| crystal | space group | system | functional | binding energy (positive if they attract) (Fermi level at the host's own trapped hole's level) [eV] | binding energy (positive if they attract) (Fermi level at mid-gap) [eV] | binding energy (positive if they attract) (Fermi level at the conduction band's bottom) [eV] | binding energy (positive if they attract) (between neutral defects) [eV] |
|---|---|---|---|---|---|---|---|
| cubic Sc2O3 | Ia-3 | F on O's site next to interstitial H | DFT-HSE06 | -0.17 | -0.17 | -0.04 | 3.52 |